Calculated properties

trigonal tellurium, self-trapped hole polaron / r2SCAN+rVV10 (remark: no self-trapped carrier was found) / self-trapping energy E_ST 0.00 eV
Ca3AlP3 [Pnma], self-trapped electron / r²SCAN (remark: no self-trapped carrier was found) / self-trapping energy E_ST 0.00 eV
BaP8 [P-1, #2], excess electron self-trapped as a small polaron / r²SCAN (remark: no self-trapped carrier was found) / self-trapping energy E_ST 0.00 eV
BiScO3 [R3c], self-trapped electron / r²SCAN / self-trapping energy E_ST 0.46 eV / E_c − E_t 2.19 eV / lattice deformation energy 1.73 eV / activation energy for hopping 0.46 eV
Be2Ge2AsP3 [C2, #5], excess electron self-trapped as a small polaron / r²SCAN (remark: no self-trapped carrier was found) / self-trapping energy E_ST 0.00 eV
orthorhombic BaF2 [Pnma], self-trapped electron / r²SCAN / self-trapping energy E_ST 0.57 eV / E_c − E_t 2.30 eV / lattice deformation energy 1.73 eV
BeMgSe2 [I-42d, #122], self-trapped hole polaron / r²SCAN (remark: no self-trapped carrier was found) / self-trapping energy E_ST 0.00 eV
Hf2TeS6 [C2/m, #12], self-trapped hole polaron / r2SCAN+rVV10 (remark: no self-trapped carrier was found) / self-trapping energy E_ST 0.00 eV
Mg5Se4S [Immm, #71], excess electron self-trapped as a small polaron / r²SCAN (remark: no self-trapped carrier was found) / self-trapping energy E_ST 0.00 eV
Ca2NF (calcium nitride fluoride) [Fd-3m, #227], excess electron self-trapped as a small polaron / r²SCAN (remark: no self-trapped carrier was found) / self-trapping energy E_ST 0.00 eV
BaSe2 (barium diselenide) [C2/c, #15], self-trapped hole polaron / r2SCAN+rVV10 / self-trapping energy E_ST 0.01 eV / E_t − E_v 0.28 eV / lattice deformation energy 0.27 eV
zircon-type scandium orthophosphate, excess electron self-trapped as a small polaron / r²SCAN / self-trapping energy E_ST 0.70 eV / E_c − E_t 1.55 eV / lattice deformation energy 0.85 eV / activation energy for hopping 0.23 eV
Cu2GeSe3 (copper germanium selenide) [Cc, #9], self-trapped hole polaron / r²SCAN (remark: no self-trapped carrier was found) / self-trapping energy E_ST 0.00 eV
chalcopyrite copper aluminum telluride, self-trapped hole polaron / r2SCAN+rVV10 (remark: no self-trapped carrier was found) / self-trapping energy E_ST 0.00 eV
mazorite (tribarium phosphate), excess electron self-trapped as a small polaron / r²SCAN / self-trapping energy E_ST 0.43 eV / E_c − E_t 1.20 eV / lattice deformation energy 0.77 eV / activation energy for hopping 0.05 eV
In3Sc2YSe6 [C2/m, #12], excess electron self-trapped as a small polaron / r2SCAN+rVV10 (remark: no self-trapped carrier was found) / self-trapping energy E_ST 0.00 eV
AgIrS2O8 [C2/m, #12], excess electron self-trapped as a small polaron / r²SCAN / self-trapping energy E_ST 0.82 eV / E_c − E_t 1.98 eV / lattice deformation energy 1.16 eV / activation energy for hopping 0.38 eV
zinc-blende InSb [F-43m], self-trapped hole / r2SCAN+rVV10 (remark: no self-trapped carrier was found) / self-trapping energy E_ST 0.00 eV
Ta4Ba5O15 [P-3m1, #164], excess electron self-trapped as a small polaron / r²SCAN / self-trapping energy E_ST 0.23 eV / E_c − E_t 0.74 eV / lattice deformation energy 0.51 eV
ZnCdS2 [Pna2_1, #33], self-trapped hole polaron / r²SCAN (remark: no self-trapped carrier was found) / self-trapping energy E_ST 0.00 eV
α-P3N5 [C2/c], self-trapped electron / r²SCAN / self-trapping energy E_ST 0.84 eV / E_c − E_t 2.92 eV / lattice deformation energy 2.08 eV / activation energy for hopping 0.70 eV
AuKSe [Cmcm, #63], self-trapped hole polaron / r2SCAN+rVV10 (remark: no self-trapped carrier was found) / self-trapping energy E_ST 0.00 eV
pyrite-type ruthenium disulphide, self-trapped hole polaron / r²SCAN (remark: no self-trapped carrier was found) / self-trapping energy E_ST 0.00 eV
thoreaulite (Ta2SnO6), excess electron self-trapped as a small polaron / r²SCAN / self-trapping energy E_ST 0.19 eV / E_c − E_t 0.93 eV / lattice deformation energy 0.74 eV
Li2B6O9F2 [Cc, #9], excess electron self-trapped as a small polaron / r²SCAN (remark: the carrier may be free) / self-trapping energy E_ST 1.62 eV / E_c − E_t 5.11 eV / lattice deformation energy 3.49 eV
MgGe2O5 [P-1, #2], self-trapped hole polaron / r²SCAN / self-trapping energy E_ST 0.91 eV / E_t − E_v 2.48 eV / lattice deformation energy 1.57 eV
Cd3Mg2Se5 [I-4m2, #119], excess electron self-trapped as a small polaron / r2SCAN+rVV10 (remark: no self-trapped carrier was found) / self-trapping energy E_ST 0.00 eV
Zn2SnO4 (dizinc stannate) [Cmmm, #65], excess electron self-trapped as a small polaron / r²SCAN (remark: no self-trapped carrier was found) / self-trapping energy E_ST 0.00 eV
Al2Ge2O7 [C2/c, #15], self-trapped hole polaron / r²SCAN / self-trapping energy E_ST 1.00 eV / E_t − E_v 2.94 eV / lattice deformation energy 1.94 eV / activation energy for hopping 0.49 eV
SnMgAg2S4 [I-4, #82], self-trapped hole polaron / r²SCAN (remark: no self-trapped carrier was found) / self-trapping energy E_ST 0.00 eV
ScTbRb2Te4 [P2/m, #10], self-trapped hole polaron / r2SCAN+rVV10 (remark: no self-trapped carrier was found) / self-trapping energy E_ST 0.00 eV
CdS (cadmium(II) sulfide) [P6_3mc, #186], excess electron self-trapped as a small polaron / r2SCAN+rVV10 (remark: no self-trapped carrier was found) / self-trapping energy E_ST 0.00 eV